{"compound": "rock-salt MgO", "system": "Pb substitutional on Mg (Pb_{Mg}), net charge +2 e", "method": "DFT-PBEsol", "d(Pb–O) for the 6 closest O atoms [Å]": 2.14, "longitudinal force constant Φ_L(Pb–O) for the 6 O atoms nearest to Pb [eV/Å²]": 8.5}